Simulation summary

Crystal; Theory; Remark; log10 of the forward rate constant in s⁻¹ at 200 °C; log10 of the forward rate constant in s⁻¹ at 300 °C; log10 of the forward rate constant in s⁻¹ at 400 °C; log10(k_rev/s⁻¹) at 300 °C, per site at unit coverages; log₁₀ of the surface reaction probability per collision from the gas phase at 300 °C
SiCl3N(CH3)2* → N(CH3)2* + SiCl3* on Si-terminated RhSi(011) (MnP-type, b < a < c); harmonic transition-state theory on r2SCAN+rVV10//rev-vdW-DF2; "the same calculation in rev-vdW-DF2 missed its lab check on barriers; further bonds break past the saddle"; 6.9; 7.8; 8.5; 0.0; -1.0